Simulation summary

Formula; Space group; System; Theory; Remark; Shortest Nb-N distance (among the unstrained crystal's neighbours, at the highest stress) [Å]; Longest Nb-N distance (among the unstrained crystal's neighbours, at the highest stress) [Å]
cubic niobium mononitride (NbN); Fm-3m, #225; shear plane (111), shear direction [1-10], remaining stresses zero; DFT (r2SCAN); in r2SCAN the structure is unstable, or nearly so, even before it's strained; 2.16; 2.26